formula & system & functional & remark & result \\
\hline
the reaction Mo(CO)2(NO)* → Mo(CO)(NO)* + CO* on Mo(111) & - & harmonic transition-state theory on r2SCAN+rVV10//rev-vdW-DF2 & the same calculation in rev-vdW-DF2 missed its lab check on barriers; further bonds break past the saddle & log10 of the rate constant of the forward reaction in s⁻¹ at 200 °C 11.9; log10 of the rate constant of the forward reaction in s⁻¹ at 300 °C 12.1; log10 of the rate constant of the forward reaction in s⁻¹ at 400 °C 12.2; base-10 logarithm of the per-site reverse rate constant in s⁻¹ at 300 °C and unit coverages 11.6 \\
H-covered Si(001)-2×1, strained by −3.0% in its plane & reaction H(g) + H* → H2(g) (abstraction by a radical) at a surface Si atom, 2.22 nm² cell & r2SCAN+rVV10 & - & zero-point correction to ΔE_rxn, from the separated reactants to the separated products 0.06 eV \\